First-principles data

When a complex of oxygen-site fluorine and an oxygen vacancy defect (F(O)–Vac(O)) in cubic Sc2O3 (in the q = -1 charge state) is calculated with DFT-r2SCAN (remark: leaves out electrons in basins with no nucleus), the q_Bader(O) averaged over 2 atoms 3.1 Å from the defect center is -1.39 e, the Bader charge of one O atom 3.2 Å from the defect center is -1.40 e, the Bader charge of one O atom 3.3 Å from the defect center is -1.38 e, the Bader charge of one Sc atom 3.4 Å from the defect center is 2.07 e, the Bader charge of one Sc atom 3.6 Å from the defect center is 2.08 e and the Bader charge of one Sc atom 3.7 Å from the defect center is 1.71 e.